{"compound": "orthorhombic LaFeO3", "space_group": "Pnma", "experimental value": "density = 6.63 g/cm³ (orthorhombic)", "method": "DFT (r2SCAN)", "mass density [g/cm3]": 6.64, "decomposition energy (negative if stable) [meV/atom]": -70, "cohesive energy [eV atom⁻¹]": 6.21}